Computed values

When a neutral Se vacancy in Ba2Cu2SSe2 (C2/m) (28-atom cell, from the pure elements) is calculated with r2SCAN+D4, the energy of formation is 3.86 eV.

We ran PBEsol on the neutral Au(Hf) defect in ordered Hf0.5Zr0.5AuGe2 (P4mm) (32-site supercell, all Δμ = 0 relative to the elemental phases) and found that its energy of formation is 2.98 eV.

We ran r2SCAN on a neutral Ge vacancy (next to 4 Si) in Ge3Si7C2 (P3m1) (48-atom cell, from the pure elements) and found that its energy of formation is 1.84 eV.

We ran PBEsol on the neutral V(Sc) defect (site 2 of 2) in ordered ScRu2Ga0.5Al0.5 (P4/mmm) (32-site supercell, all Δμ = 0 relative to the elemental phases) and found that its energy of formation is 2.42 eV.

We ran HSE06 on the neutral Pt(Ir) defect (4-fold site) in Sr2Ir3PtGa4 (P-4m2) (30-site supercell, all Δμ = 0 relative to the elemental phases) (remark: doubtful: it includes the strain energy of another functional's geometry) and found that its energy of formation is -0.69 eV.

We ran PBEsol on the neutral In(Ga) defect in ordered In0.5Ga0.25Al0.25Sb (P-4m2) (32-site supercell, all Δμ = 0 relative to the elemental phases) and found that its energy of formation is 0.06 eV.

We ran r2SCAN on the neutral V(Mo) defect in MoGeO4 (I4_1md) (24-site supercell, all Δμ = 0 relative to the elemental phases) and found that its energy of formation is 5.08 eV.

When the neutral V(Co) defect (12-fold site) in Mg2LaCo9 (C2/m) (36-site supercell, all Δμ = 0 relative to the elemental phases) is calculated with PBEsol, the energy of formation is 0.27 eV.